formula, system, method, remark, result
Zn_5 on clean InP(110), "most stable structure located, not reacted with the substrate", rev-vdW-DF2, the same calculation in r2SCAN+rVV10 missed its lab check; the flat form isn't level, formation energy per metal atom (reference: bulk metal) 0.38 eV; Eb = (E_slab + n E_atom − E_cluster/slab)/n 0.73 eV
Nb_6/ML-MoTe2 (ML = monolayer), "most stable structure located, not reacted with the substrate", GGA-PBEsol, the same calculation in r2SCAN+rVV10 missed its lab check, "formation energy per metal atom (reference: bulk metal) 2.36 eV; fragmentation energy, N → 3 + 3 atoms, both fragments adsorbed 4.50 eV"